We ran rev-vdW-DF2 on an ordered monolayer of the alkyne C12H5F17 (R-C≡CH → RCC* + ½ H2, R = 1H,1H,2H,2H-perfluorodecyl) on clean TiN(100) surface (grafting density 2.8 molecules/nm², 1 per simulation cell) (remark: this kind of calculation missed its lab check; such tilts were far too large) and found that its chain tilt angle from the surface normal is 46 degrees.
When the loss of C$_{6}$H$_{6}$ from Cr(C$_{6}$H$_{6}$)(CO)$_{3}$ to give Cr(CO)$_{3}$ in the gas phase is calculated with B2GP-PLYP-D3(BJ)//ωB97X-D3(BJ) (remark: not checked against measurements; the double hybrid and the other functionals disagree; a ground state's spin is unsure), the bond dissociation energy at 0 K is 4.54 eV.
We ran optB86b-vdW on a parallel bilayer of GaSe-type AlS on GaS sliding from AbbA BccB to AbbA CaaC stacking (site order bottom to top, uppercase = anion, coherently strained layers) (remark: not checked against measurements) and found that its lattice parameter a is 3.577 Å, its change in the electrostatic potential jump, upper minus lower vacuum is 4.8 mV, its 2D switchable OOP polarization (half the absolute change in dipole moment per area) is 0.021 pC/m and its peak interlayer shear stress (out of AbbA CaaC stacking) is 289 MPa.
When the reaction Mn* + AlCl3(g) → [1 Al in Mn's place, with 1 Cl adsorbed]* + MnCl2(g) at a top Mn atom (originally bonded to 5 O) on bare MnO(100) (1.35 nm² cell) is calculated with r²SCAN+rVV10 (remark: not checked against measurements), the reaction energy for the conversion step is -1.10 eV.
We ran r²SCAN on an O atom (bonded to 3 Zn; 3.58 Å from the defect) at interstitial H (charge +1; as a hydroxyl; nearest metals Zn at 2.3 Å, Zn at 2.4 Å, Zn at 2.5 Å, Ga at 2.8 Å and Zn at 2.8 Å) in amorphous InGaZnO_x (In/Ga/Zn molar ratio 1/3/6) (remark: such values missed their lab check; a learned potential made the glass) and found that its NQCC C_Q for ¹⁷O is 4.39 MHz and its EFG asymmetry parameter η is 0.30.
When a Ga atom (bonded to 4 O; 2.50 Å from the defect) at an O vacancy with one H 2.2 Å away (charge -1; as H on metal; the missing O was bonded to 3 Ga; the metals nearest to the vacant site are Ga at 1.5 Å, Ga at 1.6 Å, Ga at 2.2 Å, In at 3.2 Å and Ga at 3.4 Å) in amorphous indium gallium oxide with an atomic In:Ga ratio of 1:5 is calculated with r²SCAN (remark: not checked against measurements; a learned potential made the glass; metals trap two of the electrons, and in HSE06 such forms are almost never as stable as charge +1; without the cell's charged background, about 0.2 eV higher per unit of positive charge; with the core hole its sign may differ), the initial-state contribution to the Ga 1s binding energy shift from the average over Ga atoms in the defect-free film is -0.13 eV and the initial-state contribution to the Ga 1s binding energy shift, referenced to the same atom with no defect present is -0.09 eV.
When an O atom (bonded to 2 In and 2 Zn at 2.02 to 2.23 Å) in amorphous InGaZnO_x (In/Ga/Zn molar ratio 5/1/6) (defect-free, melt-quenched sample 7) is calculated with HSE06 on r²SCAN geometries (remark: such values missed their lab check; a learned potential made the glass), the NQCC C_Q for ¹⁷O is 3.73 MHz.
When the (010) Si$_{2}$N$_{2}$O surface [Cmc2$_{1}$, No. 36] (sinoite, lattice a > b > c, 16.5 Å thick slab, 1×1 relaxation cell, cleavage between atomic layers spaced 1.37 Å, both faces N-terminated, O at a depth of 0.93 Å below the outermost atom) is calculated with r²SCAN, the outward displacement from the ideal bulk position is 0.00 Å, the lateral displacement relative to the bulk-terminated position is 0.18 Å, the Bader effective charge Q is -1.65 e and the shortest O-Si interatomic distance is 1.629 Å.
When an aluminum atom occupying a zinc lattice site next to a nitrogen atom occupying a selenium lattice site in zinc blende ZnSe (charge 0, C3v symmetry, atom: the defect's N, with 1 Al and 3 Zn as neighbours) is calculated with r²SCAN, the maximum eigenvalue of the atom's 3×3 on-site Hessian block (all other atoms frozen) is 19.1 eV/Å², the on-site IFC (intermediate axis, other atoms fixed) is 11.2 eV/Å² and the minimum principal value of the onsite force-constant tensor Φ$_{ii}$ (all other atoms clamped) is 11.1 eV/Å².
When the band of the C-H stretch of CH bonded to two C and two Mo (4 modes per cell) at the reacting site before the step C5H5* → C5H4* + H* (earlier: Cp is adsorbed alone) on bare Mo(110) (1.1 nm² cell) is calculated with r²SCAN+rVV10, the average length of the stretching bonds is 1.087 Å and the Cartesian interatomic force constant along the bond is 31.8 eV/Å².
When an O atom (bonded to 3 Al at 1.79 to 1.82 Å; 4.4 Å from the defect's centre; 0.8 Å into the amorphous Al2O3 from the interface) at an O vacancy (charge 0; 5.1 Å into the amorphous Al2O3 from the interface) in a stack of a-Al$_{2}$O$_{3}$-coated a-InGaZnO$_{4}$ is calculated with r²SCAN ΔSCF on HSE06 geometries (remark: atoms' shifts narrowly missed their lab check; one small model of the interface), the O 1s core-level shift with respect to the mean binding energy in the interior of a-Al$_{2}$O$_{3}$ without the defect is 0.09 eV.
When the etch step *GaF + HF(g) → *GaF-F + H (on 1 As) (HF splitting its H-F bond; once the site has reacted with 1 HF) on clean In$_{0.5}$Ga$_{0.5}$As(110) surface (cell area 1.46 nm²) is calculated with rev-vdW-DF2//r²SCAN+rVV10 (remark: not checked against measurements; a higher saddle may lie on the way; the alloy is an ordered stand-in), the forward barrier from the adsorbed state is 1.03 eV, the transition-state energy relative to the separated reactants is 0.07 eV and the back-reaction barrier is 0.26 eV.
We ran PW6B95-D3(BJ)//ωB97X-D3(BJ) on the protolytic elimination of CH$_{3}$OH from Ta(CH$_{3}$O)$_{5}$ + N$_{2}$H$_{4}$ to form Ta(NH$_{2}$NH)(CH$_{3}$O)$_{4}$ in the gas phase (remark: the same calculation in ωB97M-V missed its lab check on transition metals' reaction enthalpies) and found that its heat of reaction ΔH at 298 K is 30.6 kJ mol⁻¹.
When the second intermediate in the aqueous cleavage of the Si-O bond of Si(OH)2F-OH by HF with H3PO4 (3 further explicit waters, etchant at 1 mol/L, its parts already together, associative path; at this point: adduct) is calculated with B3LYP-D4/C-PCM, the Si–O distance to the leaving group is 1.682 Å.
We ran HSE06 on r²SCAN geometries on an O atom (bonded to 3 Ga at 1.88 to 2.00 Å) in amorphous InGaZnO_x (In/Ga/Zn molar ratio 1/4/1) (defect-free, melt-quenched sample 3) (remark: such values missed their lab check; a learned potential made the glass) and found that its NQCC C_Q for ¹⁷O is 4.50 MHz.
We ran PBEsol on HSE06 geometries on C on Al's site next to Zn on Al's site in alpha-Al2O3 [R-3c] (charge -1, spin 1/2, about C1 symmetry, nucleus: O with 1 C at 1.40 Å and 3 Al at 1.97 to 2.12 Å, 1.4 Å from the atom with the most spin) and found that its isotropic ¹⁷O hyperfine constant A$_{iso}$ is -12.9 MHz, its ¹⁷O dipolar hyperfine coupling T (A∥ = a$_{iso}$ + 2T) is -12.1 MHz, its ¹⁷O quadrupolar coupling constant C$_{Q}$ is -8.14 MHz and its net unpaired spin inside the atomic Voronoi polyhedron is 0.067 electrons.
When the reaction HF(g) → HF(surface, split or whole) on α-quartz SiO$_{2}$(0001) with 9.7 F per nm², after adsorption of 5.6 HF per nm² (1.44 nm² supercell) is calculated with r²SCAN+rVV10 (remark: not checked against measurements; a rebuilt layer, which a real surface needn't reach), the cumulative average reaction energy up to this coverage, starting from zero is -0.61 eV and the mean energy of reaction for raising the coverage from 4.2 per nm² to this value is -0.64 eV.
We ran r²SCAN ΔSCF on r²SCAN+rVV10 geometries on a Ti atom (bonded to 4 I, and to 2 Si and 2 Ti of the surface) of intact adsorbed TiI4 on pristine C54 TiSi$_{2}$(001) (surface concentration Γ = 0.64 nm⁻²) (remark: its lab check passed, but had no case like this; the thin slab distorts; the surface is metastable, as it has a lower form; partly dissociated, with a bond stretched by over 18%; less sure for a transition metal in a compound) and found that its Ti 2p3/2 CLS relative to the substrate component is 0.94 eV, its initial-state component of the Ti 2p3/2 binding energy shift with respect to the substrate line is 1.35 eV and its core-hole screening contribution to the Ti 2p3/2 BE shift relative to the substrate signal is -0.41 eV.
We ran rev-vdW-DF2 on the reaction HCOOH* → HCO* + OH* on Ru(10-15) precovered with 1.2 dmpd per nm² (1.69 nm² cell, dmpd: 2,4-dimethylpentadienyl) (remark: this method missed its lab check on clean surfaces' barriers) and found that its activation energy from the adsorbed reactant is 0.45 eV and its transition-state energy relative to the separately adsorbed products is 1.51 eV.
When the gas-phase dissociation CuCp(PH3) → CuCp + PH3 is calculated with CCSD(T)//ωB97X-D3(BJ) (remark: not checked against measurements), the bond dissociation energy at 0 K is 1.90 eV.
When the aqueous cleavage of the Sn-N bond of Sn(OH)3-NHSn(OH)3 (a cluster model of the oxidised surface of a nitride of Sn) by HCl (3 further explicit waters, etchant at 1 mol/L, its parts already together, a path on which the metal first binds the new group) is calculated with LC-ωPBE-D3(BJ)/SMD//B3LYP-D4 (remark: this method missed its lab check; includes the metal's uptake of water; the metal may hold too few waters; forms with a further bridge, which can be much lower, were left out), the Gibbs free energy change from the separated reactants to the bond-intact intermediate bearing a new non-water ligand on the metal center at 25 °C is -145.6 kJ mol⁻¹ and the Gibbs free energy of the product complex relative to the separated reactants at 25 °C is -156.1 kJ mol⁻¹.
When gallium on the phosphorus site in cubic GaP (charge 0, spin 1, about C3v symmetry, nucleus: P with 4 Ga at 2.36 Å, 7.72 Å from the atom with the most spin, mean of 6 alike) is calculated with DD-PBE0 on HSE06 geometries (remark: the ground state is unsure; the isotropic part lacks core polarization), the ³¹P isotropic hyperfine interaction a$_{iso}$ is 8.03 MHz and the b(³¹P) (A∥ = a + 2b) is 3.81 MHz.
When O migration by the interstitial mechanism in TaB2 [P6/mmm] (in the fastest direction, within the (001) plane) is calculated with r²SCAN + harmonic transition-state theory (remark: not checked against measurements; the real crystal is probably full of vacancies, unlike this ideal one; a lower path may have been missed; most of the impurity would be trapped at vacancies, so a measured diffusivity would be lower), the log10 of the diffusion coefficient in m²/s at 100 °C is -19.0, the log10 of the diffusion coefficient in m²/s at 400 °C is -13.6, the log10 of the diffusion coefficient in m²/s at 800 °C is -11.1, the apparent activation energy of the diffusion coefficient at 400 °C is 0.90 eV and the log10 of the diffusion pre-exponential factor D$_{0}$ (m²/s) at 400 °C is -6.9.
When a nearest-neighbor C_S–C_S pair on opposite sides of a free-standing 2H-MoS$_{2}$ monolayer is calculated with rev-vdW-DF2 (remark: a lower bound, as the guest's own compounds aren't counted; not checked against measurements), the E$_{form}$ (neutral), Mo-rich, C from graphite is 4.40 eV and the E$_{form}$ (neutral), S-rich, C from graphite is 7.08 eV.
We ran GGA-PBEsol on interstitial F at the coincidence interface of Si-terminated CoSi2(111) with bcc Ta(110) (one impurity atom per 1.22 nm², near-coincidence match of 5:8 surface cells, in-plane rotation 24.7°, misfit accommodated by straining the tantalum 0.5% and -1.5%) (remark: not checked against measurements; an idealized interface, with no sites tried inside the Ta) and found that its segregation energy from its most stable form, which pushes one Co off its site into an interstice, in bulk CoSi2 (negative if bound) (most stable site) is -0.97 eV.
We ran ωB97X-D3(BJ) on gaseous W(vtms)(CO)4 (name: tetracarbonyl(vinyltrimethylsilane)tungsten) and found that its Hirshfeld atomic charge of W is 0.11 e, its Hirshfeld charge on the vinyltrimethylsilane ligand is 0.08 e, its lowest Hirshfeld charge on any carbonyl ligand is -0.11 e and its most positive Hirshfeld fragment charge of any coordinated CO is -0.01 e.
We ran r²SCAN-D4//rev-vdW-DF2 on solid Pt(cod)(C4F9)2 (C4F9 has SMILES F[C-](F)C(F)(F)C(F)(F)C(F)(F)F) (molecular solid, space group: P-1, formula units per primitive cell: 4) (remark: the same calculation in rev-vdW-DF2 missed its lab check on differences between like compounds) and found that its E$_{sub}$ (no ZPE or thermal corrections) is 125.1 kJ mol⁻¹, its sublimation enthalpy at 298 K from the static energy with a −2RT correction is 120.1 kJ mol⁻¹ and its DFT-D4 dispersion term in the electronic sublimation energy is 71.8 kJ mol⁻¹.
We ran r²SCAN on an O atom (bonded to 1 In and 3 Ga; 3.86 Å from the defect) at interstitial H (charge -1; as a hydroxyl; nearest metals Ga at 2.5 Å, Ga at 2.5 Å, Ga at 2.8 Å, In at 2.8 Å and In at 3.0 Å) in amorphous InGaZnO_x (In/Ga/Zn molar ratio 1/2/1) (remark: not checked against measurements; a learned potential made the glass; it may ionize in a larger cell; metals trap two of the electrons, and in HSE06 such forms are almost never as stable as charge +1; includes a lasting rearrangement of the glass; without the cell's charged background, about 0.2 eV higher per unit of positive charge; with the core hole its sign may differ) and found that its initial-state contribution to the O 1s binding energy shift from the average over O atoms in the defect-free film is 0.38 eV and its initial-state contribution to the O 1s binding energy shift, referenced to the same atom with no defect present is -0.03 eV.
We ran r²SCAN+rVV10 on monoclinic (P21/c) Hf0.5Zr0.5O2 with Tb on 12.5% of the cation sites and compensating vacancies on 3.12% of the O sites (stress-free, one quasi-random Hf14Zr14Tb4O62 cell) (remark: not checked against measurements) and found that its energy relative to the polar o-phase (Pca2_1) is -12.4 meV per formula unit.
We ran r²SCAN on As-site Ga near the Al$_{2}$O$_{3}$/GaAs(001) interface with arsenic-terminated GaAs (9.4 Å into the GaAs from interface 2, the lower As-terminated (001) face of GaAs against Al2O3, at a site bonded to 4 Ga) (remark: one site in one model; not converged with the cell's size; the same calculation in HSE06 missed its lab check) and found that its Fermi level position above the GaAs VBM where the stable charge state changes between 0 and -1 is 0.17 eV and its Fermi level position above the GaAs VBM where the stable charge state changes between -1 and -2 is 0.52 eV.
We ran LC-ωPBE-D3(BJ)/SMD//B3LYP-D4 on the aqueous cleavage of the Ge-Ge bond of Ge(OH)F2-GeH3 (a cluster model of germanium) by water (3 further explicit waters, in pure water, associative path) (remark: this method missed its lab check; the change with temperature is unreliable; ωB97M-V's barriers for Ge and SiGe are far above those from measured etch rates) and found that its lg(k/s⁻¹) per bond from Eyring theory in pure H2O at 80 °C is -16.7 and its lg(k/s⁻¹) per bond from Eyring theory in pure H2O at 160 °C is -12.9.
We ran DFT-LDA on polar orthorhombic (Pca21) ZrO2 ((101) film at +3% biaxial strain, uniform polarization reversal through the tetragonal structure) (remark: not checked against measurements; the tetragonal structure is distorted) and found that its energy barrier for polarization reversal is 12.3 meV per formula unit and its P$_{s}$ along c (ΔP/2) is 46.7 μC cm⁻².